Calculated properties

Calculations on the second intermediate in the aqueous cleavage of the Ge-Ge bond of GeH2(GeH3)-GeH3 (a cluster model of germanium) by F⁻ (2 further explicit waters, etchant at 1 mol/L, direct path with no adduct; at this point: with the bond broken and a new group on the center) with B3LYP-D4/C-PCM yield a germanium–germanium separation along the bond to the leaving group of 4.547 angstrom. Calculations on the third transition state in the aqueous cleavage of the Ge-Ge bond of Ge(OH)3-GeH3 (a cluster model of germanium) by water (helped by H3PO4) (3 further explicit waters, etchant at 1 mol/L, associative path; at this point: Ge-O breaks) with B3LYP-D4/C-PCM yield a germanium–germanium separation along the bond to the leaving group of 2.454 angstrom and a magnitude of the imaginary wavenumber of 59 cm^-1. Calculations on the second transition state in the aqueous oxidation of the Ge-Ge bond of Ge(GeH3)2(OH)-GeH3 (a cluster model of germanium) by H2O2 with HF (3 further explicit waters, etchant at 1 mol/L, its parts already together, multistep oxidation; at this point: Ge-O forms, Ge-Ge breaks, O-O breaks and H transfer) with B3LYP-D4/C-PCM yield a germanium–germanium separation along the bond to the leaving group of 2.553 angstrom and a magnitude of the imaginary wavenumber of 509 cm^-1.